DFT results

r2SCAN run on Nb3Pd (Pm-3n), (111) surface finished: surface energy = 2.39 J/m²
r2SCAN run on (100) TiWB2 surface (Amm2) finished: surface energy = 3.73 J/m²